First-principles data

1. hydroxyl-covered monoclinic HfO2(-111) with OH densities of 2.3 nm⁻² (terminal) and 2.3 nm⁻² (bridging), Hf atom (in C8H21HfN2O; bonded to 2 N and O, and to 2 O of the surface) of the adsorbed product of the step O-Hf(NEt2)3* + H2O → O-Hf(NEt2)2(OH)* + HNEt2 (earlier: Hf(NEt2)4 binds at O-H and loses NEt2 as HNEt2), adsorbed at an areal density of 0.76/nm²: r2SCAN ΔSCF on r2SCAN+rVV10 geometries (remark: its lab check passed, but had no case like this; the product may have lower forms; less sure for a transition metal in a compound) Hf 4f7/2 binding energy shift relative to the substrate peak -0.44 eV, initial-state contribution to the Hf 4f7/2 core-level shift relative to the substrate peak -0.54 eV, final-state (screening) contribution to the Hf 4f7/2 binding energy shift from the substrate line 0.10 eV